Formula & Space group & Case & Functional & Remark & Effective mass of electrons [m0] & measured \\
\hline
C2 Si1 Zr1 & P6$_3$mc, no. 186 & - & PBE & - & 0.47 & - \\
Al2 Ga2 In1 P5 & Imm2, no. 44 & - & revTPSS & doubtful & 0.33 & - \\
beta-Si$_3$N$_4$ & P6$_3$/m, no. 176 & - & GFN1-xTB (tight binding) & - & 1.25 & Si3N4 (amorphous): electron mass = 0.5 m_e (film, approximate value) \\
yavapaiite-type BaSnP$_2$O$_8$ & - & +1.6% uniaxial strain along [001] & LDA & - & 0.63 & - \\
S1 Se3 W2 & - & atomically thin sheet, +3% uniaxial strain in its plane, at right angles to a shortest lattice vector & GFN1-xTB (tight binding) & - & 0.43 & - \\
MgZnCr2O8 & P2 & - & PBE & - & 1.15 & - \\
Al1 O8 Sc1 Ta2 & P2, no. 3 & - & rSCAN & - & 1.83 & - \\
O6 Sr2 Ti1 Zr1 & I4/m, no. 87 & +3% biaxial strain in the (110) plane & PBE & doubtful & 0.86 & - \\